Simulation summary

Calculations on gaseous Ge2H4⁻ (doublet, anion of: digermene) with ωB97X-D3(BJ) yield a Ge–H bond length of 1.584 Å and a germanium–germanium distance of 2.429 Å.
With r2SCAN+rVV10, we obtain for Ruddlesden-Popper Sr3Ti2O7 ((001) film at +3% biaxial strain, space group Cmc21) (remark: not checked against measurements) an O contribution to the valence band maximum of 0.98, a fractional contribution of titanium to the conduction band edge of 0.88 and a fractional contribution of oxygen to the conduction band edge of 0.08.
Calculations on the reaction O-H* + Hf(NEtMe)4 → O-Hf(NEtMe)3* + HNEtMe (Hf(NEtMe)4 = tetrakis(ethylmethylamido)hafnium) on Cu2O(100) with 5.6 bridging OH per nm² (a model of copper's native oxide) (1.43 nm² cell, gas at 10 Pa) with transition-state theory on rev-vdW-DF2//r2SCAN+rVV10 (remark: this method missed its lab check on sticking probabilities; an upper limit; no saddle was found) yield a base-10 logarithm of the per-site net rate in s⁻¹ at 150 °C, assuming no competing reactions of 4.1, a base-10 logarithm of the per-site net rate in s⁻¹ at 250 °C, assuming no competing reactions of 4.1, a base-10 logarithm of the per-site net rate in s⁻¹ at 350 °C, assuming no competing reactions of 4.0 and a base-10 logarithm of the per-site net rate in s⁻¹ at 450 °C, assuming no competing reactions of 4.0.
Calculations on gaseous BHMeCl (name: chloro(methyl)borane) with ωB97M-V//ωB97X-D3(BJ) yield a cation energy change on optimisation from the neutral molecule's geometry of -0.28 eV.